Calculated properties

MnNb2S4 (Pc) (double counting: following, kelvin: 600) was studied in PBEsol+DMFT at 600 K, paramagnetic, where its paramagnetic DMFT band gap equals 0.7 eV, its largest long-time local moment (z component, paramagnetic DMFT) equals 4.7 Bohr magnetons and its max. local √⟨m_z²⟩ (DMFT) equals 4.71 Bohr magnetons.
Within PBEsol+DMFT at 600 K, paramagnetic, monoclinic β-FeLiO2 (double counting: following, kelvin: 600) is found to have a paramagnetic DMFT band gap of 3.5 eV, a largest long-time local moment (z component, paramagnetic DMFT) of 4.7 Bohr magnetons and a max. local √⟨m_z²⟩ (DMFT) of 4.73 Bohr magnetons.